First-principles data

We ran DFT-PBEsol on ordered Hf$_{0.25}$Zr$_{0.25}$Ti$_{0.5}$O$_{2}$ (Pm, no. 6) and found that its mean nearest-neighbour (NN) distance of hafnium for a coordination number of 7 is 2.126 Å and its mean nearest-neighbour (NN) distance of zirconium for a coordination number of 7 is 2.140 Å.